Calculations on Na₅TbW₄O₁₆ (sodium terbium tungsten oxide) (I4₁/a) with r2SCAN+rVV10 yield an incompressibility of 60 GPa.
Calculations on NaCu₃Se₂ (sodium copper selenide) (R3m) with HSE06 yield a heat of formation of -0.47 eV atom⁻¹.
Calculations on the Ni-Cu-Zn compound NiCuZn₂ (Fm3̄m) with r2SCAN yield a shear modulus G of 40 GPa and an E-modulus of 110 GPa.
Calculations on RbMnP (rubidium manganese phosphide) (P4/nmm) with a test of r2SCAN's magnetic order (no splitting calculated) yield an average altermagnetic splitting ⟨ΔE⟩ from HSE06 of 0.000 eV.